First-principles data

- GeMoSi (space group I4mm, tetragonal), (001) biaxial strain, ε$_{∥}$ = +3%, ε$_{⊥}$ = 0: PET-OMAD-S (machine-learned potential) strain energy E$_{s}$ 32.43 meV atom⁻¹, avg. in-plane stress (+ = tension) 11.54 GPa
- ordered Sn$_{0.25}$Ge$_{0.125}$Si$_{0.625}$ (space group Pm, monoclinic), biaxially strained by +3% in the (100) plane: r2SCAN strain energy E$_{s}$ 21.49 meV atom⁻¹, avg. in-plane stress (+ = tension) 4.579 GPa
- BrRe$_{3}$Se$_{2}$Te$_{2}$, freestanding sheet, +1% equibiaxial in-plane strain: SevenNet-0+D3(BJ) (machine-learned potential) strain energy E$_{s}$ 1.116 meV atom⁻¹, average in-plane stress (tensile positive) 0.622 N/m
- NbO$_{6}$Pb$_{2}$Ti (space group P4/mmm, tetragonal), biaxially strained by +2.4% in the (110) plane: PET-OMat-S (machine-learned potential) strain energy E$_{s}$ 12.27 meV atom⁻¹, avg. in-plane stress (+ = tension) 6.029 GPa
- GeS$_{2}$Sc$_{2}$Te$_{2}$, freestanding sheet, +1% equibiaxial in-plane strain: SevenNet-0 (machine-learned potential) strain energy E$_{s}$ 1.447 meV atom⁻¹, average in-plane stress (tensile positive) 1.191 N/m
- MgY2NiAg (space group Cmmm), +3% biaxial strain in the (100) plane: PBEsol strain energy E$_{s}$ 13.28 meV atom⁻¹, avg. in-plane stress (+ = tension) 3.054 GPa
- Hf$_{4}$N$_{7}$Ti$_{3}$ (space group C2/m, monoclinic), +2% [010] uniaxial strain: PET-OMAD-S (machine-learned potential) strain energy E$_{s}$ 4.574 meV atom⁻¹, uniaxial stress (tension positive) 6.848 GPa
- Al$_{3}$Co$_{4}$Fe (space group P4/mmm, tetragonal), biaxially strained by +2% in the (100) plane: MACE-MPA-0 (machine-learned potential) strain energy E$_{s}$ 8.359 meV atom⁻¹, avg. in-plane stress (+ = tension) 5.658 GPa